Simulation summary

Task: estimate the r2SCAN result for the point defect Co_Hf in monoclinic hafnium(IV) oxide (defect charge -2, spin magnetic moment 3 μB).
Answer: distance from Co to O (the nearest O) 2.05 Å, stretching force constant between Co and O (the nearest O) 2.6 eV/Å², distance from Co to O (the 2nd nearest O) 2.08 Å, stretching force constant between Co and O (the 2nd nearest O) 2.4 eV/Å², distance from Co to O (the 3rd nearest O) 2.16 Å and stretching force constant between Co and O (the 3rd nearest O) 0.8 eV/Å²